Simulation summary

crystal	theory	remark	result
CH₃C(O)CHCCH₂ adsorbed on Si-terminated IrSi(011) (axes b < a < c)	rev-vdW-DF2	-	d_min(C–Si), adsorbate C to surface Si 1.93 angstrom; d_min(C–Ir), adsorbate C to surface Ir 2.15 angstrom; d_min(O–Si), adsorbate O to surface Si 1.69 angstrom; longest intra-adsorbate C-C bond length 1.55 angstrom; C–O bond length in the adsorbate 1.36 angstrom
CH₂OH adsorbed on Si-terminated PtSi(011) (axes b < a < c)	rev-vdW-DF2	-	d_min(C–Si), adsorbate C to surface Si 1.93 angstrom; length of the longest C-H bond within the adsorbed species 1.11 angstrom; C–O bond length in the adsorbate 1.42 angstrom; O–H bond length in the adsorbate 0.98 angstrom
CH₃CH(CH₃)NC(CH₂)NCH(CH₃)CH₃(ads) on NiSi(111) with Ni/Si termination	rev-vdW-DF2	-	d_min(C–Si), adsorbate C to surface Si 2.22 angstrom; d_min(N–Si), adsorbate N to surface Si 1.82 angstrom; d_min(N–Ni), adsorbate N to surface Ni 2.23 angstrom; longest intra-adsorbate C-C bond length 1.53 angstrom; length of the longest C-N bond within the adsorbed species 1.50 angstrom
CH₂CHC on Si-terminated C54-TiSi₂(111)	rev-vdW-DF2	-	d_min(C–Si), adsorbate C to surface Si 1.85 angstrom; d_min(C–Ti), adsorbate C to surface Ti 2.25 angstrom; longest intra-adsorbate C-C bond length 1.48 angstrom; length of the longest C-H bond within the adsorbed species 1.10 angstrom
CH₂CHCHC adsorbate on a Mo/Si-terminated (110) slab of tetragonal MoSi₂	rev-vdW-DF2	-	d_min(C–Si), adsorbate C to surface Si 1.85 angstrom; d_min(C–Mo), adsorbate C to surface Mo 2.35 angstrom; longest intra-adsorbate C-C bond length 1.50 angstrom; length of the longest C-H bond within the adsorbed species 1.10 angstrom
ring-closed CH(SiI₃)CHCHCHCH adsorbed on the silicon-terminated (111) face of NiSi₂	rev-vdW-DF2	-	d_min(C–Si), adsorbate C to surface Si 2.02 angstrom; length of the longest I-Si bond within the adsorbed species 2.48 angstrom; Si–C bond length in the adsorbate 1.90 angstrom; longest intra-adsorbate C-C bond length 1.54 angstrom
CH3CH(CH3)NCCH2 adsorbed on Si-terminated CoSi2(111)	rev-vdW-DF2	-	d_min(C–Si), adsorbate C to surface Si 2.00 angstrom; d_min(C–Co), adsorbate C to surface Co 1.91 angstrom; d_min(N–Si), adsorbate N to surface Si 1.83 angstrom; longest intra-adsorbate C-C bond length 1.53 angstrom; length of the longest C-N bond within the adsorbed species 1.48 angstrom
CH₃CHCHC(ads) on CoSi(100) with Co/Si termination	rev-vdW-DF2	-	d_min(C–Si), adsorbate C to surface Si 1.84 angstrom; d_min(C–Co), adsorbate C to surface Co 2.15 angstrom; longest intra-adsorbate C-C bond length 1.51 angstrom; length of the longest C-H bond within the adsorbed species 1.10 angstrom
CH3CH2CH2CH adsorbed on Si-terminated ZrSi2(021) (axes c < a < b)	rev-vdW-DF2	-	d_min(C–Si), adsorbate C to surface Si 1.83 angstrom; d_min(C–Zr), adsorbate C to surface Zr 2.42 angstrom; longest intra-adsorbate C-C bond length 1.54 angstrom
CH₂OH adsorbate on TaSi₂(101̄2), Si-terminated	rev-vdW-DF2	-	d_min(C–Si), adsorbate C to surface Si 1.92 angstrom; d_min(O–Ta), adsorbate O to surface Ta 2.29 angstrom; C–H bond length in the adsorbate 1.10 angstrom; C–O bond length in the adsorbate 1.48 angstrom; O–H bond length in the adsorbate 0.99 angstrom
CH₃CH adsorbed on the Si-terminated (112) surface of tetragonal WSi₂	rev-vdW-DF2	the surface itself rearranges	d_min(C–Si), adsorbate C to surface Si 1.91 angstrom; length of the longest C-H bond within the adsorbed species 1.11 angstrom; d_C–C of the adsorbed species 1.51 angstrom